## diamond cubic Si (space group Fd-3m), Au on Si's site next to Te on Si's site, charge 0, spin 1/2, about Cs symmetry, nucleus: Si with 4 Si at 2.34 to 2.36 Å, 5.77 Å from the atom with the most spin, mean of 2 alike
hybrid DFT (HSE06) results
remark: the isotropic part lacks core polarization
²⁹Si a<sub>iso</sub>: -10.6 MHz
²⁹Si anisotropic hyperfine parameter b (with A∥ = a + 2b): -2.02 MHz

## 4H-SiC (space group P63mc), Mo on Si's site, 4H polytype, charge 0, spin 1, on the quasi-cubic site of Si, about C3v symmetry, nucleus: Si with 4 C at 1.87 to 1.90 Å, 3.04 Å from the atom with the most spin, mean of 3 alike
DD-PBE0 on HSE06 geometries results
remark: the isotropic part lacks core polarization
²⁹Si a<sub>iso</sub>: -29.1 MHz
²⁹Si anisotropic hyperfine parameter b (with A∥ = a + 2b): -1.50 MHz

## β-trisilicon tetranitride, Pd<sub>Si</sub>, charge -3, spin 1/2, about C1 symmetry, nucleus: Si with 4 N at 1.65 to 1.77 Å, 3.22 Å from the atom with the most spin
r²SCAN on HSE06 geometries results
remark: the isotropic part lacks core polarization
²⁹Si a<sub>iso</sub>: 8.23 MHz
²⁹Si anisotropic hyperfine parameter b (with A∥ = a + 2b): -1.24 MHz

## alpha-quartz SiO2 (space group P3221), Ga on Si's site next to Sn on Si's site, charge 0, spin 1/2, about C1 symmetry, nucleus: Si with 4 O at 1.60 to 1.62 Å, 3.79 Å from the atom with the most spin
DD-PBE0 on HSE06 geometries results
remark: the isotropic part lacks core polarization
²⁹Si a<sub>iso</sub>: 1.28 MHz
²⁹Si anisotropic hyperfine parameter b (with A∥ = a + 2b): -0.30 MHz

## zinc-blende Si<sub>0.5</sub>Ge<sub>0.5</sub>, Ag<sub>Si</sub>, an ordered alloy, charge +1, spin 1, about Cs symmetry, nucleus: Si with 4 Ge at 2.38 to 2.40 Å, 6.21 Å from the atom with the most spin, mean of 2 alike
r²SCAN on HSE06 geometries results
remark: the isotropic part lacks core polarization
²⁹Si a<sub>iso</sub>: -5.00 MHz
²⁹Si anisotropic hyperfine parameter b (with A∥ = a + 2b): -1.98 MHz

## sinoite (disilicon dinitride oxide), N<sub>O</sub>-N<sub>O</sub>, charge -1, spin 1/2, about Cs symmetry, nucleus: Si with 1 O at 1.62 Å and 3 N at 1.72 to 1.73 Å, 3.14 Å from the atom with the most spin, mean of 2 alike
DD-PBE0 on HSE06 geometries results
remark: this charge is never the stable one; the isotropic part lacks core polarization
²⁹Si a<sub>iso</sub>: 0.98 MHz
²⁹Si anisotropic hyperfine parameter b (with A∥ = a + 2b): -0.43 MHz